Simulation summary

Within HSE06, Ca2Pd2Ag (100) (Immm, orthorhombic) (4.5 Å film) is found to have a theoretical E_g of 0.00 eV.
The point defect Co_In (3-fold site) in In3Se4 (R-3m, rhombohedral) (1 in 12) was studied in rVV10 (remark: doubtful), where its substitutional energy equals 1.40 eV.
Rb2PoBr6 (Fm-3m, cubic) was studied in TASK, where its reciprocal of the direction-averaged inverse hole effective mass equals 2.293 mₑ.
Within HSE06, the point defect I_Te in HfTeH2 (R3m, rhombohedral) (1 in 16) is found to have a theoretical width of the largest electronic gap close to E_F of 0.805 eV and a theoretical ε(lowest unoccupied) − ε(highest occupied) of 0.000 eV.